According to HSEsol, a free-standing 2D crystal of GaSe (gallium monoselenide) (bilayer, 180° twist, Se above subsurface Se) has a calculated band gap of 2.21 eV. According to DFT (PBEsol), SnSiC (I-4m2) (remark: doubtful: it relaxed to a cell whose proportions differ from the given one's by over 8%) has a calculated band gap of 0.00 eV. At the DFT (PBEsol) level, TaNbMo6 (P4/mmm) (2 + 2 superlattice) shows a calculated band gap of 0.00 eV. According to DD-PBE0, cubic strontium difluoride has a calculated band gap of 12.20 eV.